Computed values

We ran SevenNet-0 (machine-learned potential) on Al4 Ni1 Pt2 (R-3m) (remark: without LO-TO splitting) and found that its highest phonon wavenumber at q = 0 (without LO–TO splitting) is 273 cm^-1. We ran r2SCAN meta-GGA on the (110) surface of Y3Co2Ni (P4/mmm) (4.7 Å film) and found that its magnetic moment is 0.34 μ_B/atom. When the (010) surface of Sc2CuGe2 (C2/m) (4.0 Å film) is calculated with vdW-DF3-opt1, the DOS within ~0.2 eV of E_F is 0.654 states/eV per atom. When the (100) surface of CdZnO2 (Pna21) (8.8 Å film) is calculated with HSE06 hybrid DFT, the valence band maximum below the vacuum level is 6.26 eV. We ran r²SCAN+D3(BJ) on layered perovskite SRO214 and found that its DOS within ~0.4 eV of E_F is 0.456 states/eV per atom. When Cr4 S8 Sn1 (F-43m) is calculated with DFT (PBEsol), the frequency of the lowest Γ-point optical mode (negative values denote imaginary frequencies) is 97.87 cm^-1. When a neutral bismuth monovacancy (VBi) (site 1 of 2) in Bi2 K1 Rb1 Sn2 (P3m1) (supercell size: 24 atoms, reference: pure elements) is calculated with BLYP (remark: doubtful), the energy of formation is 1.80 eV. When a neutral osmium monovacancy (VOs) in H6 Os1 Sr2 (Fm-3m) (supercell size: 72 atoms, reference: pure elements) is calculated with PET-OMat-S (machine-learned potential), the energy of formation is 3.56 eV. We ran BLYP on Au1 Cu2 Pd4 Sn1 (Amm2) (remark: doubtful: it includes the strain energy of another functional's geometry) and found that its Cu6AuSn–Pd6AuSn mixing energy (P-6m2 endmembers as reference) is -90.45 meV per atom. When an ordered LaP0.2As0.8(100) slab (Immm) (8.6 Å thin film) is calculated with HSE03+SOC (remark: doubtful: this k-mesh is coarse for a metal), the valence band maximum below the vacuum level is 3.47 eV. We ran SCAN+rVV10 on antimony substituting for tellurium (SbTe) (site 3 of 3) in ordered HfS1.25Te0.75 (Pm) (1 out of 6) and found that its DOS within ~0.4 eV of E_F is 0.160 states/eV per atom. When As5 B4 Ga2 In2 P3 (P1) is calculated with r²SCANh (remark: doubtful: it includes the strain energy of another functional's geometry), the InGaB2As4–InGaB2P4 mixing energy (Cm endmembers as reference) is -2.162 meV per atom.